{"formula": "gas-phase reaction Al(CH3CH(CH2)CH3)2(MeCp) → Al(CH3CH(CH2)CH3)(MeCp)(CH3) + CH3CHCH2", "xc": "ωB97M(2)//PBE0-D3(BJ)", "remark": "the same calculation in ωB97M-V missed its lab check on main-group barriers; a bond opens before this saddle, over an unknown barrier", "ΔH‡(298 K), single step [kJ mol⁻¹]": 181.4}
{"formula": "the gas-phase ligand exchange SiH2I2 + AlCl3 → SiHClI2 + AlHCl2", "xc": "PW6B95-D3(BJ)//ωB97X-D3(BJ)", "remark": "not checked against measurements; the saddle lies below the separated products", "activation enthalpy at 298 K relative to the separated reactants on the singlet surface [kJ mol⁻¹]": 51.0}
{"formula": "gas-phase reaction GeMe3(NEt2) → GeMe3(NHEt) + C2H4", "xc": "ωB97M-V//PBE0-D3(BJ)", "remark": "not checked against measurements", "one-step activation enthalpy at 298 K [kJ mol⁻¹]": 257.4, "one-step activation free energy at 298 K and 1 bar [kJ mol⁻¹]": 259, "one-step activation free energy at 500 K and 1 bar [kJ mol⁻¹]": 260, "one-step activation free energy at 700 K and 1 bar [kJ mol⁻¹]": 260}
{"formula": "gas-phase ligand-exchange reaction SnCl4 + Al(C2H5)3 → Sn(C2H5)Cl3 + Al(C2H5)2Cl", "xc": "PBE0-D3(BJ)//ωB97X-D3(BJ)", "remark": "not checked against measurements", "activation enthalpy at 298 K relative to the separated reactants on the singlet surface [kJ mol⁻¹]": -15.8}
{"formula": "oxidative addition reaction CuI + SiH2Cl2 → Cu(SiH2Cl)ClI in the gas phase", "xc": "CCSD(T)//ωB97X-D3(BJ)", "remark": "the same calculation in ωB97M-V missed its lab check on activation energies; a large T1 diagnostic; its basis overbinds saddles with such heavy atoms, so the barrier is probably too low", "activation enthalpy at 298 K relative to the separated reactants on the triplet surface [kJ mol⁻¹]": 219.4}
{"formula": "gas-phase reaction Bi(NEt2)3 + H2O → Bi(NEt2)2(OH) + HNEt2", "xc": "r2SCAN-D4//PBE0-D3(BJ)", "remark": "not checked against measurements; the reactants first form a complex; the barrier from the reactants' complex may be much higher", "single-step enthalpy barrier at 298 K from separated reactants [kJ mol⁻¹]": -17.2}
{"formula": "gas-phase abstraction Cu(iPr-amd) + H → Cu(CH3CH(CH2)NC(CH3)NCH(CH3)CH3) + H2", "case": "iPr-amd: N,N'-diisopropylacetamidinate", "xc": "PBE0-D3(BJ)//ωB97X-D3(BJ)", "remark": "the same calculation in ωB97M-V missed its lab check on activation energies", "ΔH‡(298 K) relative to separated reactants on the doublet surface [kJ mol⁻¹]": -5.9}
{"formula": "the gas-phase abstraction Cu(iPr-amd) + CH3 → Cu(CH3CH(CH2)NC(CH3)NCH(CH3)CH3) + CH4", "case": "iPr-amd: N,N'-diisopropylacetamidinate", "xc": "r2SCAN-D4//ωB97X-D3(BJ)", "remark": "the same calculation in ωB97M-V missed its lab check on activation energies", "ΔH‡(298 K) relative to separated reactants on the doublet surface [kJ mol⁻¹]": -13.8}
{"formula": "gas-phase abstraction pathway from SiCl4 + CH3 to SiCl3 + CH3Cl", "xc": "r2SCAN-D4//ωB97X-D3(BJ)", "remark": "the same calculation in ωB97M-V missed its lab check on activation energies", "ΔH‡(298 K) relative to separated reactants on the doublet surface [kJ mol⁻¹]": 111.6}
{"formula": "the gas-phase protolysis TiBr4 + CH3CH(CH3)OH → Ti(CH3CH(CH3)O)Br3 + HBr", "xc": "PW6B95-D3(BJ)//ωB97X-D3(BJ)", "remark": "the same calculation in ωB97M-V missed its lab check on activation energies", "activation enthalpy at 298 K relative to the separated reactants on the singlet surface [kJ mol⁻¹]": 13.3}
{"formula": "gas-phase reaction Zn(iPr-amd)(C2H5) → ZnH(iPr-amd) + C2H4", "case": "iPr-amd: N,N'-diisopropylacetamidinate", "xc": "ωB97M-V//PBE0-D3(BJ)", "remark": "this method missed its lab check on main-group barriers", "ΔH‡(298 K), single step [kJ mol⁻¹]": 190.3}
{"formula": "gas-phase reaction Ta(NtBu)(NEtMe)3 + H2 → Ta(NtBu)H(NEtMe)2 + HNEtMe", "xc": "ωB97M-V//PBE0-D3(BJ)", "remark": "not checked against measurements", "single-step enthalpy barrier at 298 K from separated reactants [kJ mol⁻¹]": 104.9, "apparent Gibbs free energy barrier of the single step at 298 K and 1 bar, relative to infinitely separated reactants [kJ mol⁻¹]": 142, "apparent Gibbs free energy barrier of the single step at 500 K and 1 bar, relative to infinitely separated reactants [kJ mol⁻¹]": 168, "apparent Gibbs free energy barrier of the single step at 700 K and 1 bar, relative to infinitely separated reactants [kJ mol⁻¹]": 195}
{"formula": "gas-phase reaction InI3 + H2S → InI2(SH) + HI", "xc": "ωB97M-V//PBE0-D3(BJ)", "remark": "not checked against measurements; the saddle lies below the separated products; the barrier from the reactants' complex may be much higher", "single-step enthalpy barrier at 298 K from separated reactants [kJ mol⁻¹]": 35.1, "apparent Gibbs free energy barrier of the single step at 298 K and 1 bar, relative to infinitely separated reactants [kJ mol⁻¹]": 77, "apparent Gibbs free energy barrier of the single step at 500 K and 1 bar, relative to infinitely separated reactants [kJ mol⁻¹]": 106, "apparent Gibbs free energy barrier of the single step at 700 K and 1 bar, relative to infinitely separated reactants [kJ mol⁻¹]": 135}
{"formula": "gas-phase reaction cyclo[C(CH3)(SiH3)CHCHCHCH] → cyclo[CH(CH3)CHCHCHCH] + SiH2", "xc": "r2SCAN-D4//ωB97M-V", "remark": "the same calculation in ωB97M-V missed its lab check on main-group barriers; the saddle lies below the separated products", "ΔH‡(298 K), single step [kJ mol⁻¹]": 255.2}
{"formula": "gas-phase reaction Mo(NMe2)6 + H2O → Mo(NMe2)5(OH) + HNMe2", "xc": "r2SCAN-D4//PBE0-D3(BJ)", "remark": "not checked against measurements; the barrier from the reactants' complex may be much higher", "single-step enthalpy barrier at 298 K from separated reactants [kJ mol⁻¹]": 169.4}
{"formula": "the gas-phase addition WOCl4 + SiH4 → W(SiH3)(OH)Cl4", "xc": "CCSD(T)//ωB97X-D3(BJ)", "remark": "not checked against measurements; its basis overbinds saddles with such heavy atoms, so the barrier is probably too low", "activation enthalpy at 298 K relative to the separated reactants on the singlet surface [kJ mol⁻¹]": 202.4}
{"formula": "the gas-phase protolysis Cu(acac)2 + N2H4 → Cu(NH2NH)(acac) + Hacac", "case": "Hacac: acetylacetone (enol), acac: acetylacetonate", "xc": "r2SCAN-D4//ωB97X-D3(BJ)", "remark": "the same calculation in ωB97M-V missed its lab check on activation energies; the saddle lies below the separated products", "ΔH‡(298 K) relative to separated reactants on the doublet surface [kJ mol⁻¹]": 35.9}
{"formula": "the gas-phase reaction W(NEt2)6 + NH3 → W(NH2)(NEt2)5 + HNEt2", "xc": "r2SCAN-D4//PBE0-D3(BJ)", "remark": "not checked against measurements; the barrier from the reactants' complex may be much higher", "single-step enthalpy barrier at 298 K from separated reactants [kJ mol⁻¹]": 272.7}
{"formula": "gas-phase reaction HfCl4 + cyclo[OSiH2OSiH2] → Hf(OSiH2OSiH2Cl)Cl3", "case": "second reactant: a molecular model of a siloxane ring of two Si; surface modeled: silica", "xc": "ωB97M-V//ωB97X-D3(BJ)", "remark": "not checked against measurements", "activation enthalpy at 298 K relative to the separated reactants on the singlet surface [kJ mol⁻¹]": -49.0}
{"formula": "silylation channel of the gas-phase MoO2Cl2 + SiH2Cl2 reaction leading to MoO2(SiHCl2)Cl + HCl", "xc": "PBE0-D3(BJ)//ωB97X-D3(BJ)", "remark": "not checked against measurements", "activation enthalpy at 298 K relative to the separated reactants on the singlet surface [kJ mol⁻¹]": 148.3}
{"formula": "the gas-phase reaction W(OMe)6 → WH(OMe)5 + HCHO", "xc": "ωB97M-V//PBE0-D3(BJ)", "remark": "not checked against measurements", "one-step activation enthalpy at 298 K [kJ mol⁻¹]": 235.0, "one-step activation free energy at 298 K and 1 bar [kJ mol⁻¹]": 236, "one-step activation free energy at 500 K and 1 bar [kJ mol⁻¹]": 236, "one-step activation free energy at 700 K and 1 bar [kJ mol⁻¹]": 236}
{"formula": "gas-phase abstraction Pt(MeCp)(CH3)3 + H → Pt(MeCp)(CH2)(CH3)2 + H2", "xc": "PW6B95-D3(BJ)//ωB97X-D3(BJ)", "remark": "the same calculation in ωB97M-V missed its lab check on activation energies", "ΔH‡(298 K) relative to separated reactants on the doublet surface [kJ mol⁻¹]": 18.4}
{"formula": "gas-phase allyl/hydride exchange Ni(C3H5)Cp + SiH2Cl2 → Ni(H)Cp + SiHCl2CH2CHCH2", "xc": "ωB97M-V//ωB97X-D3(BJ)", "remark": "not checked against measurements; the saddle lies below the separated products", "activation enthalpy at 298 K relative to the separated reactants on the triplet surface [kJ mol⁻¹]": 71.8}
{"formula": "gas-phase reaction Hf(iBu)4 → HfH(iBu)3 + Me2C=CH2", "xc": "ωB97M-V//PBE0-D3(BJ)", "remark": "not checked against measurements; the saddle lies below the separated products", "one-step activation enthalpy at 298 K [kJ mol⁻¹]": 96.1, "one-step activation free energy at 298 K and 1 bar [kJ mol⁻¹]": 101, "one-step activation free energy at 500 K and 1 bar [kJ mol⁻¹]": 103, "one-step activation free energy at 700 K and 1 bar [kJ mol⁻¹]": 104}
{"formula": "the gas-phase reaction GaMe2(OiPr) + NH3 → GaMe2(NH2) + iPrOH", "xc": "PBE0-D3(BJ)", "remark": "not checked against measurements; the saddle lies below the separated products; the reactants first form a complex; the barrier from the reactants' complex may be much higher", "single-step enthalpy barrier at 298 K from separated reactants [kJ mol⁻¹]": -25.7, "S(TS) − ΣS(separated reactants) at 298 K and 1 bar, one step [J/(mol K)]": -164}
{"formula": "gas-phase reaction Rh(EtCp)(chd) → Rh(cyclo[CH2CHCHCHCHCH]) + cyclo[C(CH2CH3)CHCH2CHCH]", "case": "chd: 1,3-cyclohexadiene", "xc": "ωB97M-V//PBE0-D3(BJ)", "remark": "this method missed its lab check on main-group barriers; the saddle lies below the separated products; a bond opens before this saddle, over an unknown barrier", "ΔH‡(298 K), single step [kJ mol⁻¹]": 315.2}
{"formula": "gas-phase reaction Ti(CH3)2Cp2 → TiCp2 + C2H6", "xc": "optB88-vdW//PBE0-D3(BJ)", "remark": "the same calculation in ωB97M-V missed its lab check on main-group barriers; the products need a change of spin", "ΔH‡(298 K), single step [kJ mol⁻¹]": 151.0}
{"formula": "gas-phase reaction SiI3OCH3 → SiIOCH3 + I2", "xc": "ωB97M-V//PBE0-D3(BJ)", "remark": "this method missed its lab check on main-group barriers; the program warned about an electronic state", "ΔH‡(298 K), single step [kJ mol⁻¹]": 309.2}
{"formula": "gas-phase reaction RuCp(allyl)(CO) + H2 → RuCpH(CO) + propene", "xc": "PBE0-D3(BJ)", "remark": "not checked against measurements; oxidative addition wasn't searched", "single-step enthalpy barrier at 298 K from separated reactants [kJ mol⁻¹]": 172.1, "S(TS) − ΣS(separated reactants) at 298 K and 1 bar, one step [J/(mol K)]": -101}
{"formula": "the gas-phase reaction Al(CH3)ClI → AlI + CH3Cl", "xc": "rev-vdW-DF2//PBE0-D3(BJ)", "remark": "the same calculation in ωB97M-V missed its lab check on main-group barriers", "ΔH‡(298 K), single step [kJ mol⁻¹]": 367.4}
{"formula": "the gas-phase protolysis Rh(C2H4)2Cp + N2H4 → Rh(NH2NH)(C2H4)2 + CpH", "xc": "ωB97M-V//ωB97X-D3(BJ)", "remark": "this method missed its lab check on activation energies", "activation enthalpy at 298 K relative to the separated reactants on the singlet surface [kJ mol⁻¹]": 141.9}
{"formula": "gas-phase protolysis Ru(EtCp)(dmpd) + HCOOH → Ru(EtCp)(HCOO) + Hdmpd", "case": "Hdmpd: 2,4-dimethyl-1,3-pentadiene, dmpd: 2,4-dimethylpentadienyl", "xc": "r2SCAN-D4//ωB97X-D3(BJ)", "remark": "the same calculation in ωB97M-V missed its lab check on activation energies; the saddle lies below the separated products; part of the path wasn't followed, so the barrier may be higher", "activation enthalpy at 298 K relative to the separated reactants on the singlet surface [kJ mol⁻¹]": 43.7}